Q: What does DFT (PBE) give for Sc2InAlN4 (space group Pmmm) (-1.5% biaxial strain in the (001) plane)?
A: The hole effective mass (harmonic mean over directions) is 0.324 m_e, the E(ε) − E(0) is 7.175 meV per atom and the average in-plane stress (σxx + σyy)/2 (tensile > 0) is -6.812 GPa.